1. oxygen vacancy near the a-Al$_2$O$_3$/a-InGa$_3$Zn$_2$O$_8$ interface, 1.1 Å into the amorphous InGa3Zn2O8 from interface 1, total charge 0, reaction: the O vacancy + H2 → 2 H on its cations: RPBE + transition-state theory with a kT/h prefactor (remark: one path at one site in one model; not checked against measurements) log10 of the zero-point-energy-corrected forward reaction frequency in Hz (s⁻¹) at 125 °C 7.3, log10 of the zero-point-energy-corrected forward reaction frequency in Hz (s⁻¹) at 400 °C 9.8, log10 of the ZPE-corrected reverse rate constant in s⁻¹ at 125 °C 2.0, log10 of the ZPE-corrected reverse rate constant in s⁻¹ at 400 °C 6.7